Within N12, the neutral point defect O<sub>i</sub> in ordered NbAs<sub>0.125</sub>P<sub>0.875</sub> (P1, #1) (32-atom cell, from the pure elements) (remark: doubtful: it includes the strain energy of another functional's geometry) is found to have a defect formation energy of -1.46 eV.

The (110) facet of InAu<sub>2</sub>Mg<sub>3</sub> (Pmc2<sub>1</sub>, #26) (11.9 Å film) was studied in r²SCAN, where its surface energy equals 1.04 J/m2.